DFT results

1. HgZn2Ge3As6 (space group C2): hybrid DFT (HSE06) formation enthalpy -0.12 eV/atom
2. FeRbSe2 (space group I-4m2): OFR2 (remark: not the ground state; doubtful: it includes the strain energy of another functional's geometry) formation enthalpy -0.54 eV/atom
3. Cd4Br3Cl5 (space group Pm): r2SCAN+D4 formation enthalpy -1.35 eV/atom
4. Ga2MgTe4 (space group I-4): SOGGA (remark: doubtful: it includes the strain energy of another functional's geometry) formation enthalpy -0.38 eV/atom
5. Ti3TaC2Si2 (space group Pmm2): hybrid DFT (HSE06) formation enthalpy -0.33 eV/atom
6. SnHfS2Se2 (space group Cm): r2SCAN+D3(BJ) formation enthalpy -1.06 eV/atom
7. GeNb3C3Sn (space group Pmm2): DFT-LDA (remark: doubtful: it includes the strain energy of another functional's geometry) formation enthalpy 0.28 eV/atom
8. ZrHf2Ru (space group P4mm): r2SCAN+SOC formation enthalpy -0.34 eV/atom
9. Fr2ZnCdI6 (space group P-3m1): PET-MAD-S 1.6 (machine-learned potential) formation enthalpy -1.28 eV/atom
10. BiRbS2 (space group R3m): RPA@r2SCAN formation enthalpy -0.95 eV/atom
11. Zn2Cd2S3Se (space group Cmm2): MACE-MPA-0 (machine-learned potential) formation enthalpy -0.70 eV/atom
12. ZnAu2Sc3 (space group P4/mmm): DFT (r2SCAN) formation enthalpy -0.73 eV/atom
13. AlMg4 (space group Immm): hybrid DFT (HSE06) (remark: doubtful: it includes the strain energy of another functional's geometry) formation enthalpy 0.02 eV/atom
14. ZnIr2Zr (space group P4/mmm): vdW-DF3-opt1 formation enthalpy -0.67 eV/atom
15. CuRhYSi2 (space group I-4m2): hybrid DFT (HSE06) formation enthalpy -0.90 eV/atom
16. AlGa2Ti (space group I4/mmm): WC formation enthalpy -0.40 eV/atom